DFT results

formula  symmetry  functional  theoretical least direct gap [eV]
NaAgCdS2  P3m1  HSE06  0.94
ScOBr  P4/nmm  HSE06  5.22
hexagonal LiZnP (lithium zinc phosphide)  P6₃mc  HSE06  2.06
marcasite-type ruthenium diphosphide  Pnnm  r2SCAN  1.13